Computed values

[DD-PBE0] an interstitial O2 molecule in amorphous In-Ga oxide (In:Ga = 1:5), at a site beside a void where it rests at charge 0 as a triplet O2 molecule, with O bonded to In at 2.55 Å, and O bonded to no metal (remark: a learned potential made the glass; not checked against measurements, and a related check on crystals missed; one site in one model; includes a lasting rearrangement of the glass): (0/2-) transition level below the conduction band = 1.45 eV, (0/-) acceptor level below the conduction band = 1.64 eV
[r2SCAN] gallium phosphide, magnesium-sulfur pair (Mg_Ga–S_P), lowest-energy structure taken separately for each charge (remark: not checked against measurements): relaxation volume ΔV_rel of the 0 charge state = 7.2 Å3, rate of change of formation energy with (001) in-plane biaxial tensile strain at charge 0 = -45 meV/%, strain derivative of the defect formation energy for uniaxial stress along [110] (tensile strain positive), charge state 0, minimum over defect orientations = -25 meV/%, dE_f/dε for uniaxial stress ∥ [110] (ε > 0 in tension, q = 0, max. over orientations) = -19 meV/%
[r2SCAN ΔSCF on r2SCAN+rVV10 geometries] clean GaAs(110) surface, F atom (bonded to B; F-B 1.34 Å) of intact adsorbed BF3, adsorbate coverage of 0.74 per nm² (remark: not checked against measurements): chemical shift ΔE_b of the fluorine 1s binding energy relative to fluorine bonded to boron in BF3 vapour = -3.84 eV, initial-state term of ΔE_B(F 1s) relative to F attached to B in BF3 gas = -1.47 eV, final-state relaxation contribution to the F 1s chemical shift from fluorine bonded to boron in the free BF3 molecule = -2.37 eV
[r2SCAN ΔSCF on r2SCAN+rVV10 geometries] (100) surface of Si0.5Ge0.5 with each dimer capped by OH at silicon and H at germanium, the groups alternating sides along the row, surface Si atom (bonded to O and 2 Si, and to I of the adsorbate; 1.6 Å below the adsorbate-free surface's top heavy atom) beside reacted SiH2I2 (split into H2ISi (on Ge) and I (on Si)), adsorbate coverage of 0.82 per nm² (remark: its lab check passed, but had no case like this; one random arrangement of the alloy; other products may be lower): Si 2p3/2 binding energy (referenced to the vacuum level of the adsorbate-free surface, calibrated to one measured line) = 105.13 eV, Si 2p3/2 CLS relative to the substrate component = 1.50 eV, Si 2p3/2 BE shift from the substrate line (initial-state part only) = 0.96 eV, screening component of the substrate-referenced silicon 2p3/2 binding-energy shift = 0.54 eV
[rev-vdW-DF2] reaction Co(CH3CH(CH2)NC(CH3)NCH(CH3)CH3)(iPr-amd)* → Co(iPr-amd)* + CH3CH(CH2)NC(CH3)NCH(CH3)CH3* on Co(0001), iPr-amd: N,N'-diisopropylacetamidinate (remark: the barrier may be far too high, as the path may not begin at the reactant's lowest pose): stretched Co-N bond length in the TS geometry (bond breaking) = 2.56 Å, rigid-slab imaginary frequency at the first-order saddle point, given as a positive number = 87 cm-1, total net Bader charge of the adsorbed species in the TS geometry = -0.75 e, zero-point energy correction to the forward activation energy = -0.04 eV
[HSE06] alpha-alumina [No. 167], yttrium-hydrogen pair (Y_Al–H_i), charge 0, spin 1/2, about C1 symmetry, nucleus: O with 4 Al at 1.86 to 1.98 Å and 1 H at 2.01 Å, 2.01 Å from the atom with the most spin (remark: this charge is never the stable one): ¹⁷O isotropic hyperfine coupling constant = -42.7 MHz, anisotropic ¹⁷O hyperfine coupling constant b (A∥ = a + 2b) = -10.3 MHz, oxygen-17 quadrupole coupling constant (QCC) = 2.31 MHz, asymmetry parameter of the electric-field-gradient (EFG) tensor = 0.55, spin density integrated over the atom's Voronoi cell = 0.056 electrons, l = 0 projected spin population in the atom's PAW sphere = 0.005 electrons
[optB88-vdW on rev-vdW-DF2 geometries] bare CoSi2(111), ending in a Si-Co-Si trilayer, ordered monolayer of the carboxylic acid C11H5F17O2 (R-COOH → RCOO* + ½ H2, R = 1H,1H,2H,2H-perfluorodecyl) (remark: this kind of calculation missed its lab check): grafting density giving the lowest per-molecule energy (of 2.34, 2.73 and 3.28) = 3.28 molecules/nm²
[BEEF-vdW on rescaled rev-vdW-DF2 geometries] one iridium atom incorporated on the silicon sublattice of TiSi at 0.7 Å below the Si/Ti-terminated (210) face, b shortest, a longest axis (b < c < a) (remark: the same calculation in rev-vdW-DF2 missed its lab check on pure metals): substitutional energy of Ir at the Si site (μ_Ir and μ_Si from the pure solids) = 0.49 eV, impurity segregation energy, E(this site) − E(same site type 5.0 Å deep) = -0.36 eV
[RPBE//r2SCAN+rVV10] amorphous HfOF2, reaction Hf(PMe3)2* + 4 F* → Hf vacancy + HfF4(PMe3)2(g) at a top Hf atom (originally bonded to 6 F), 1.39 nm² surface cell (remark: not checked against measurements; a state may be metastable; one site of one small amorphous model): etch product desorption energy = -0.27 eV
[HSE06-D3(BJ) on r2SCAN+rVV10 geometries] one S atom on free-standing graphene with a 21.8° tilt boundary of pentagons and heptagons (remark: r2SCAN+rVV10 missed the one such barrier measured; bonds of the sheet break open; a lower site may be missing; the atom probably desorbs more easily than it passes; partly strain, at r2SCAN+rVV10's lattice constant): activation energy for crossing the sheet from the site where it lands = 5.48 eV
[HSE06 on r2SCAN geometries] Ga-Zn-O in the amorphous phase (Ga:Zn at. ratio 1:1), Zn atom (bonded to 4 O; 3.96 Å from the defect) at interstitial H (charge -1; as H on metal; nearest metals Ga at 1.6 Å, Zn at 2.2 Å, Ga at 2.5 Å, Zn at 2.9 Å and Zn at 3.0 Å) (remark: such values missed their lab check; a learned potential made the glass; usually not the lowest form at this charge): ⁶⁷Zn NMR quadrupolar coupling parameter C_Q = -14.4 MHz
[HSE06-D3(BJ)//r2SCAN+rVV10 with a ωB97M-V cluster correction] α-cristobalite SiO2(101) with 4.9 Q3 silanols (single Si-OH) per nm², reaction O-WCl4* + Si2H6 → O-WHCl3* + SiH2(SiH3)Cl (ligand swap with a co-reactant; following O-H* + WCl5 → O-WCl4* + HCl; the grafted W is bonded to one O and one OH of the surface), 1.63 nm² surface cell (remark: not checked against measurements; the reference surface relaxed to a lower form): ΔE‡ (from the adsorbed state) = 0.96 eV, transition-state energy relative to the separated reactants = 0.52 eV, reverse activation energy from the adsorbed products = 0.90 eV, overall energy barrier including desorption (largest rise from any state to a later one) = 0.96 eV
[optB88-vdW on rev-vdW-DF2 geometries] bare Rh(111), ordered monolayer of the carboxylic acid C12H24O2 (R-COOH → RCOO* + ½ H2, R = undecyl), 4.6 molecules per nm², 2 per cell (remark: this kind of calculation missed its lab check; such changes were mostly too negative; noisy by about 0.05 eV): work-function modification Δϕ due to the coating = -1.50 eV
[G0W0@ωB97X-D3(BJ)//ωB97X-D3(BJ)] gaseous NH2, name: amino radical (remark: not checked against measurements): binding energy of occupied level 7, counted from the highest, with levels of like energy grouped = 28.1 eV
[ωB97M-V/SMD//B3LYP-D4] H3PO4-aided Si-O hydrolysis step in aqueous etching of Ti silicate (cluster model SiF3-OTi(OH)3), 3 added explicit waters, c(etchant) = 1 mol/L, associative path instead of the lowest path located (remark: this method missed its lab check; the metal has fewer neighbors than in many solids, so may react far more easily than its film; the metal may hold too few waters; forms with a further bridge, which can be much lower, were left out): Gibbs free energy barrier at 25 °C (largest rise from the reactants or any preceding minimum) = 55.2 kJ/mol
[optB88-vdW on rev-vdW-DF2 geometries] bare Ta(110), ordered monolayer of the alkyne C14H26 (R-C≡CH → RCC* + ½ H2, R = dodecyl), 3.72 molecules per nm², 2 per cell (remark: this kind of calculation missed its lab check; such changes were mostly too negative; noisy by about 0.05 eV): work-function modification Δϕ due to the coating = -0.97 eV